With HSE06, we obtain for the Mg–Si complex (Mg_Si–Si_C) in 4H-SiC (P63mc) (in its lowest form at each charge) (remark: a charge isn't stable at this strain; not checked against measurements) an ε(+3/0) − E_VBM at -2% biaxial (001) strain of 1.402 eV.